First-principles data

At the DFT (r2SCAN) level, an O vacancy near the monoclinic-HfO2(001)/amorphous-SiO2 interface (3.4 Å into the monoclinic HfO2 from interface 1, at a site bonded to 3 Hf, Fermi level at the VBM of monoclinic HfO2, against O2 molecules) (remark: one site in one model; the defect moves or rebonds away from this site; not checked against measurements) shows an E_f (q = +2) of -0.60 eV.
At the optB88-vdW//rev-vdW-DF2 level, CH2 adsorbed on the CH3-precovered (5.3 nm⁻²), Al/Ni-terminated NiAl(110) surface (0.94 nm² surface supercell) (remark: the same calculation in rev-vdW-DF2 missed its lab check on clean surfaces) shows a formation energy w.r.t. CH4(g) + H2(g) of 1.23 eV and an E_ads − E_ads(clean surface), positive if weaker of -0.27 eV.
At the r²SCAN+rVV10//rev-vdW-DF2 level, cyclic surface species [C(C(C)(CH2))CCC(CH3)(O)CHCH] on Ru(10-11) (remark: the same calculation in rev-vdW-DF2 missed its lab check) shows a formation energy taking CH4(g), H2O(g) and H2(g) as reference states of 9.82 eV.
According to HISS, N_O in amorphous In-Ga-Zn-O (In:Ga:Zn = 5:1:3) (in place of O that had bonds to Ga (1.92 Å), Zn (2.14 Å) and In (2.26 and 2.28 Å), n-type limit (EF at CBM), ½N2 and ½O2 reservoirs) (remark: a learned potential made the glass; not checked against measurements, and a related check on crystals missed; one site in one model) has an E_f (q = +1) of 5.26 eV and an E_f (q = -1) of 3.52 eV.
According to DFT (PBEsol), the W atom adsorbed on the (310) surface of bcc W (ideal bulk termination) (remark: not checked against measurements) has a formation energy with respect to the bulk of 0.33 eV.
At the DFT (PBEsol) level, V_Al at the fcc Al(111) surface (unreconstructed surface, larger 150-site supercell) (remark: not checked against measurements) shows a formation energy with respect to the bulk of 0.53 eV.
At the optB88-vdW//rev-vdW-DF2 level, cyclo[C(CH2CH3)(O)CCCHCH] adsorbed on Rh(211) (remark: the same calculation in rev-vdW-DF2 missed its lab check) shows a formation energy taking CH4(g), H2O(g) and H2(g) as reference states of 6.66 eV.
At the hybrid DFT (HSE06) level, N_O in amorphous In-Ga-Zn-O (In:Ga:Zn = 4:2:3) (O site, pre-defect bonds to In of 2.05/2.10/2.11 Å, EF = EC, vs. ½N2 and ½O2) (remark: a learned potential made the glass; not checked against measurements, and a related check on crystals missed; a single hole may be bound too weakly; one site in one model) shows an E_f (q = 0) of 4.48 eV.
At the RPBE//rev-vdW-DF2 level, CH3O* on Co/Si-terminated CoSi2(110) (remark: the same calculation in rev-vdW-DF2 missed its lab check) shows a formation energy taking CH4(g), H2O(g) and H2(g) as reference states of 0.56 eV.
At the hybrid DFT (HSE06) level, an interstitial O2 molecule in amorphous InGaZnO4 (cooled at 270 K/ps) (at a site beside a void where it rests at charge 0 as a triplet O2 molecule, with O bonded to no metal, and O bonded to no metal, Fermi level at the conduction band minimum, against O2 gas) (remark: a learned potential made the glass; not checked against measurements, and a related check on crystals missed; without dispersion; one site in one model) shows an E_f (q = 0) of 0.15 eV, an E_f (q = -1) of -0.09 eV and an E_f (q = -2) of -0.32 eV.
At the DD-PBE0 level, N_O in amorphous In-Ga-Zn-O (In:Ga:Zn = 3:2:1) (relative to half a molecule each of N2 and O2, electron chemical potential at the CBM, O site with original nearest neighbours Ga at 1.85, 1.88 Å and In at 2.20 Å) (remark: a learned potential made the glass; not checked against measurements, and a related check on crystals missed; a single hole may be bound too weakly; one site in one model) shows an E_f (q = 0) of 4.54 eV.
According to rev-vdW-DF2, CH3NC* on Al/Co-terminated CoAl(110) (remark: this method missed its lab check) has a formation energy taking CH4(g), NH3(g) and H2(g) as reference states of 1.95 eV.
At the DFT (r2SCAN) level, hydrogen interstitial (H_i) in amorphous In-Ga oxide with In:Ga = 1:2 (mean over sites, Fermi level at the conduction band minimum, against ½H2) (remark: a learned potential made the glass; not checked against measurements) shows an E_f (q = +1) of -0.69 eV and a formation energy E_form at net charge -1, using only hydride-type structures at net charge -1 of 1.13 eV.
According to r²SCAN+rVV10//rev-vdW-DF2, CH3C(O)2CC(CH2)O on Mo(111) (remark: the same calculation in rev-vdW-DF2 missed its lab check) has a formation energy taking CH4(g), H2O(g) and H2(g) as reference states of 2.69 eV.
At the DFT (r2SCAN) level, the peroxide state of self-trapped holes (charge +2) in amorphous Ga-Zn oxide with cation ratio Ga:Zn = 2:1 (on atoms at most a few Å from an O site at the VB maximum, starting bond distances to Ga/Zn/Zn = 1.82/1.90/1.94 Å, EC − EF = 0, ref. perfect film) (remark: a learned potential made the glass; not checked against measurements, and a related check on crystals missed; one site in one model) shows an E_f (q = +2) of 4.03 eV.
At the rev-vdW-DF2 level, Ni(cyclo[C(CHCH3)CHCHCHCH]) adsorbed on Ni-terminated δ-Ni2Si(100) (axes b < a < c) (remark: this method missed its lab check) shows a formation energy E_f with respect to solid nickel and gaseous CH4 and H2 of 5.10 eV.
According to DFT (r2SCAN), Cl interstitial in 3:1:1 (In:Ga:Zn) amorphous In-Ga-Zn oxide (at a site where it relaxes in charge state -1 to a chloride ion with one Cl–Zn bond of 2.36 Å and two Cl–In bonds of 2.60 and 2.62 Å, Fermi level at the CBM, relative to ½Cl2) (remark: a learned potential made the glass; not checked against measurements; one site in one model; includes a lasting rearrangement of the glass) has an E_f (q = -1) of -1.03 eV.
According to HISS, an O vacancy near the Al2O3/4H-SiC(0001) interface (0.5 Å into the amorphous Al2O3 from interface 2, the C face, (000-1), of 4H-SiC against Al2O3, at a site bonded to 1 Al + 1 C, Fermi level at the VBM of 4H-SiC, against O2 molecules) (remark: one site in one model; a lower structure may be missing; not checked against measurements) has an E_f (q = +2) of 2.67 eV.
At the optB88-vdW//rev-vdW-DF2 level, Al(N(CH3)2)Cl on the Al/Sc-terminated Al3Sc(111) surface (remark: the same calculation in rev-vdW-DF2 missed its lab check) shows a formation energy (reference states: Al(s), CH4(g), NH3(g), HCl(g), H2(g)) of -1.14 eV.
According to rev-vdW-DF2, CH3N(CH)CHCN(CH3)CH3 on Co(0001) (remark: this method missed its lab check) has a formation energy taking CH4(g), NH3(g) and H2(g) as reference states of 5.94 eV.
At the HISS level, the N2 interstitial in amorphous In-Ga oxide with a cation ratio of In:Ga = 1:5 (vs. gas-phase N2, Fermi level set to the CB edge, site by a void, relaxed structure for q = 0: N2 molecule, zero metal coordination on each N) (remark: a learned potential made the glass; not checked against measurements; without dispersion; one site in one model) shows an E_f (q = 0) of 1.45 eV.
According to r²SCAN+rVV10//rev-vdW-DF2, Zr(N(CH3)2) adsorbed on Si-terminated ZrSi2(021) (axes c < a < b) (remark: the same calculation in rev-vdW-DF2 missed its lab check) has an E_form using solid Zr and CH4, NH3 and H2 gases as references of 0.05 eV.
At the HSE06 (relaxed in HSE06) level, the O2 interstitial in amorphous In-Zn oxide with a cation ratio of In:Zn = 5:1 (at the edge of a void, where it stays an S = 1 O2 molecule at net charge 0, neither O attached to a metal, electron chemical potential at the CBM, O2 gas reservoir) (remark: a learned potential made the glass; not checked against measurements, and a related check on crystals missed; without dispersion; one site in one model; includes a lasting rearrangement of the glass) shows an E_f (q = -1) of 0.73 eV.
At the r²SCAN+rVV10//rev-vdW-DF2 level, the cyclo[C(CH3)CH2CH2CHCH] surface species on platinum (111) (remark: the same calculation in rev-vdW-DF2 missed its lab check) shows a formation energy w.r.t. CH4(g) + H2(g) of 4.21 eV.
According to r²SCAN+rVV10//rev-vdW-DF2, CH3NH adsorbed on Al/Rh-terminated RhAl(110) (remark: the same calculation in rev-vdW-DF2 missed its lab check) has a formation energy taking CH4(g), NH3(g) and H2(g) as reference states of 0.43 eV.
At the rev-vdW-DF2 level, RhCp adsorbed on Si-terminated MnP-type RhSi(011) (axes b < a < c) (remark: this method missed its lab check) shows a formation energy E_f with respect to solid rhodium and gaseous CH4 and H2 of 4.45 eV.
According to r²SCAN+rVV10//rev-vdW-DF2, the Si-terminated MoSi2(10-11) slab (hexagonal bulk structure) with SiH3SiH2SiH2 adsorbed (remark: the same calculation in rev-vdW-DF2 missed its lab check; a bond is so stretched that an adsorbate may be little more than its pieces; some starts fell apart, so it may be short-lived) has a formation energy w.r.t. SiH4(g) + H2(g) of -1.24 eV.
According to rev-vdW-DF2, Ta((CH3)3CN)(CH3NCH2)(N(CH3)2)2 adsorbed on Si-terminated TaSi2(10-12) (remark: this method missed its lab check) has an E_form using solid Ta and CH4, NH3 and H2 gases as references of 5.65 eV.
According to optB88-vdW//rev-vdW-DF2, TiCp(NH)Cl2 adsorbed on N/Ti-terminated TiN(100) (remark: the same calculation in rev-vdW-DF2 missed its lab check; some starts fell apart, so it may be short-lived) has a formation energy (reference states: Ti(s), CH4(g), HCl(g), NH3(g), H2(g)) of -0.51 eV.
According to DFT (r2SCAN), an O vacancy near the interface of a SiO2 layer on top of Si3N4 (z = 2.6 Å into a-SiO2 (z = 0 at interface 2), bonding neighbors: 2 Si, EF = 0 at the a-Si3N4 VBM, O2 molecules as chemical potential reference) (remark: one site in one model; not converged with the cell's size; not checked against measurements) has an E_f (q = +2) of 4.69 eV.
At the r²SCAN+rVV10//rev-vdW-DF2 level, CCH2CH2C on Ir(211) (remark: the same calculation in rev-vdW-DF2 missed its lab check) shows a formation energy w.r.t. CH4(g) + H2(g) of 2.74 eV.
At the HISS level, F_O in amorphous In-Ga-Zn-O (In:Ga:Zn = 1:4:1) (relative to half a molecule each of F2 and O2, electron chemical potential at the CBM, O site with original nearest neighbours Ga at 1.81, 1.91 Å and In at 2.12 Å) (remark: a learned potential made the glass; not checked against measurements; one site in one model) shows an E_f (q = +1) of -0.63 eV and an E_f (q = -1) of 0.65 eV.